Calculated properties

At the rigid-ion Morse (force field) level, Mg3ZnO4 in Pmm2, orthorhombic (+1.5% isotropic strain within the (001) plane) shows an atomic volume of 11.3 Å³/atom.

According to PBEsol, InGaSb2 in P-4m2 has an atomic volume of 31.5 Å³/atom.

According to HSE06, Nb2CuRh in C2/m, monoclinic has an atomic volume of 15.1 Å³/atom.

At the PBEsol level, NiAgCu3 in Imm2, orthorhombic shows an atomic volume of 12.2 Å³/atom.

According to HSE06, KBr2 in C2/m, monoclinic (+3% isotropic strain within the (100) plane) has an atomic volume of 43.4 Å³/atom.

According to HISS, HfFeIrIn in F-43m, cubic has an atomic volume of 15.9 Å³/atom.

At the LDA level, TiSnS4 in P3m1, trigonal (-2% isotropic strain within the (0001) plane) shows an atomic volume of 19.5 Å³/atom.

At the r2SCAN+SOC level, Zn3CdGa2P2N8 in P1, triclinic shows an atomic volume of 11.0 Å³/atom.